Calculated properties

3C-SiC (F-43m) was studied in HSE, where its calculated band gap equals 2.23 eV. In experiments on SiC (F-43m), the band gap is 2.2 eV (β (cubic, diamond-type)).

Ba₂ZnO₃ (C2/c, monoclinic) was studied in HSE, where its formation energy equals -2.28 eV/atom.

Interstitial C in MgHg2Cd2Te5 (I-4m2) was studied in r2SCAN+rVV10, against HSE06's band edges, where its donor level below the CBM equals 0.72 eV, its acceptor transition level relative to the valence band maximum equals 0.87 eV and its min(ET − EV, EC − ET) for the deepest defect level equals 0.33 eV.

Within r²SCAN, the (021) surface of ZrSi2 (Cmcm) is found to have a WF of 4.82 eV. Experiment gives ZrSi2 (Cmcm) a work function of 3.9 eV (approximate mid-value of reported values).

Within r²SCAN, the (041) surface of Ag5Au2Al (Pbam) is found to have a WF of 4.62 eV.

YInSe₂ (R3̄m, rhombohedral) was studied in HSE, where its calculated band gap equals 1.25 eV.

Within HSE, BaGaSiH (P3m1, trigonal) is found to have a calculated direct band gap of 1.54 eV and a calculated band gap including spin-orbit coupling of 0.99 eV.

BaSm₂O₄ (Pnma, orthorhombic) was studied in HSE (remark: 4f levels left out), where its calculated band gap equals 4.63 eV.

Ca₅Co₃Si₄O₁₆ (P1̄, triclinic) was studied in r2SCAN+U, where its crystal density equals 3.51 g/cm³ and its formation energy with respect to competing phases equals -6 meV atom⁻¹.

Hf₄Al₃ (P6/mmm, hexagonal) was studied in r2SCAN+rVV10, where its crystal density equals 9.97 g/cm³, its formation energy with respect to competing phases equals -46 meV atom⁻¹, its cohesive energy Ec equals 5.87 eV/atom and its density of states at the Fermi level equals 0.33 per eV per atom. When it is measured, the density is 9.844 g/cm³ (X-ray).

Within r²SCAN, scheelite-type NaReO₄ is found to have a V/N of 13.8 Å³/atom.

Within DD-RSH-CAM with spin-orbit coupling, hexagonal YGaO3 (P63cm) is found to have a calculated band gap of 6.08 eV.

Within r²SCAN, the (0001) SrAgSb surface (P6₃/mmc, hexagonal) is found to have a surface energy per unit area of 0.80 J/m².

Within HSE, InNbO3 (R-3) is found to have a calculated direct band gap of 2.75 eV, a crystal density of 4.46 g/cm³ and a formation energy with respect to competing phases of 53 meV atom⁻¹.

CaHgO2 (R-3m) was studied in r²SCAN, where its V/N equals 17.2 Å³/atom.

Neutral V_{Hg} in MgHg₂Se₃ (Imm2, orthorhombic) (Hg-rich growth conditions) was studied in r2SCAN+rVV10, where its energy of formation equals 2.29 eV.